Computed values

| Compound | Space group | System | Method | Remark | Result |
|---|---|---|---|---|---|
| hexagonal TiB2 | - | Ti-site Pb (PbTi), 12.5% Pb | mBEEF | - | density of states within about 0.4 eV of the Fermi level 0.221 states/eV per atom |
| MnAuAg(110) | No. 107 | 11.7 Å film | PBEsol | - | work function 4.71 eV |
| ilmenite-type CaSnO3(11-20) | - | 11.0 Å film | HSE06 | - | electron affinity 3.31 eV |
| Sc2Zr3N4(10-10) | No. 164 | 11.1 Å film | LDA | - | density of states within about 0.2 eV of the Fermi level 0.538 states/eV per atom |
| Ca2HgSn(110) | No. 225 | 10.7 Å film | PBEsol | - | surface energy 0.68 J/m² |
| ScZn2 | No. 191 | - | r2SCAN+rVV10 | - | energy of formation -0.42 eV per atom |
| Ba3Cu2Si4 | C2/m | neutral Si interstitial, 27-atom cell, from the pure elements | PBEsol | - | defect formation energy 0.65 eV |
| Pt2NiAl3 | R3m | Ga substituting for Al (site 2 of 3), 8.33% Ga | OFR2 | - | density of states within about 0.4 eV of the Fermi level 0.506 states/eV per atom |
| Zn2SnGeN4 | No. 7 | - | AM05 | doubtful: it includes the strain energy of another functional's geometry | energy of formation -0.22 eV per atom |
| Zr3S4Se2 | P-3m1 | V substituting for Zr (next to 6 S), 16.7% V | rVV10 | - | net spin moment of the cell 1.031 μB; largest spin moment on one atom 1.329 μB |
| ZnCd3Se4 | No. 38 | - | B1WC | doubtful: it includes the strain energy of another functional's geometry | energy of mixing from ZnSe and CdSe in the P42/mnm structure 12.53 meV/atom |
| W5AlN6 | No. 156 | - | PBEsol | - | density of states within about 0.4 eV of the Fermi level 0.555 states/eV per atom |